DFT results

crystal, symmetry, system, theory, remark, result
AlHfNbO6, #102, -, RS-DDH, -, calculated largest energy gap near the Fermi level 4.545 eV; calculated occupied-unoccupied gap 4.545 eV
HfTi4C2N3 (110), #107, thickness t = 8.6 Å, r²SCAN, -, ⟨d_NN⟩ 2.070 Å; slab thickness between the outermost nuclei 6.670 Å; smallest interatomic separation 1.947 Å
monoclinic aluminum niobate, #12, -, r²SCAN, doubtful, hole effective mass (harmonic mean over directions) 2.931 m₀
GaAl2As3 (11-20), #156, thickness t = 6.0 Å, GGA-PBEsol, -, E_vac − E_VBM 5.27 eV